Computed values

Calculations on orthorhombic Cu₂HgGeTe₄ in Pmn2₁, #31 with r2SCAN yield a ΔHf of -0.14 eV per atom. With AM05, we obtain for Al substituting for Zn in Ba2ZnNAs in P21/m (1 in 8) (remark: doubtful) a M_tot per cell of 0.001 μB and a largest atomic spin magnetic moment of 0.000 μB. With PBEsol, we obtain for hexagonal Mg₄Pt₂GaGe in P6̄m2, #187 a ΔHf of -0.63 eV per atom. Calculations on Hg_Al in monoclinic Sr₃Al₂Ge₄ in C2/m, #12 (1 in every 6 substituted) with MS0 (remark: doubtful: it includes the strain energy of another functional's geometry) yield a substitutional energy of 0.31 eV. Calculations on monoclinic NiAuBi₃ in P2₁/m, #11 with r2SCAN yield a V/N of 25.0 Å^3/atom. Calculations on a neutral Pd vacancy (site 2 of 3) in Pd5Au2Ag in Pbam (32-atom cell) with r²SCAN+SOC yield an average DOS within approximately ±0.4 eV of the Fermi level of 1.008 states/eV per atom. With BEEF-vdW, we obtain for Co_Rh in tetragonal VRh in P4/mmm, #123 (1 in every 16 substituted) (remark: doubtful: it includes the strain energy of another functional's geometry) a substitutional energy of 0.56 eV. With LDA, we obtain for the (110) surface of MnGe4Se5 in I4 (12.3 Å film) a largest atomic spin magnetic moment of 4.092 μB. Calculations on orthorhombic PtAg₂Hg₂Cu₃ in Pmmm, #47 with r²SCAN+SOC yield a theoretical Eg of 0.00 eV. With PBEsol, we obtain for the (110) surface plane of tetragonal ordered Sr₀.₅Ca₀.₅O in P4/mmm, #123 (22.3 Å thin film) a valence band maximum below the vacuum level of 3.67 eV. Calculations on Ba2GeTe4 in P21/m with PET-OMat-S (machine-learned potential) yield a V/N of 39.6 Å^3/atom. Calculations on damiaoite (PtIn₂) with PBEsol yield an average DOS within approximately ±0.4 eV of the Fermi level of 0.416 states/eV per atom. With HSE06, we obtain for the (001) surface of Sr3SeTe2 in Immm (6.9 Å film) a CBM depth below vacuum of 2.64 eV. Calculations on As_Te (site 2 of 4) in trigonal ordered Hf₀.₅Ti₀.₅Te₂ in P3̄m1, #164 (1 in every 24 substituted) with mBEEF (remark: doubtful: it includes the strain energy of another functional's geometry) yield a substitutional energy of 0.74 eV. Calculations on tetragonal In₂Se₅ in I4/m, #87 with HSE06 yield a theoretical Eg of 2.02 eV. Calculations on the (110) surface plane of tetragonal TiTaMo₂ in P4mm, #99 (8.9 Å thin film) with mBEEF yield an average DOS within approximately ±0.2 eV of the Fermi level of 0.983 states/eV per atom.